Computed values

r²SCAN+U gives Ra3BaCo4O12 [P-6m2] a first-step weight loss due to O₂ release of 1.3 %.